crystal; case; method; remark; ⟨ICOHP⟩ of intact Si–Co back bonds, before modification, surface Si sites taking up 1 added F [eV]; ⟨ICOHP⟩ of intact Si–Co backbonds, after modification, surface Si with 1 added F [eV]
initially bare CoSi2(111), ending in a Si-Co-Si trilayer, after adsorbing 24.6 F per nm²; simulation cell with a 1.10 nm² cross-section parallel to the surface; r²SCAN+rVV10; "a rebuilt layer, which a real surface needn't reach; from a provisional projection"; -1.79; -1.91